Compound & System & Functional & Remark & Zn–P nearest-neighbour bond length for charge +2 [Å] & Zn–P nearest-neighbour bond length for charge +1 [Å] & Zn–Al nearest-neighbour bond length for charge 0 [Å] \\
\hline
cubic aluminium phosphide & zinc interstitial & DD-RSH-CAM & this charge state isn't settled & 2.39 & 2.42 & 2.51 \\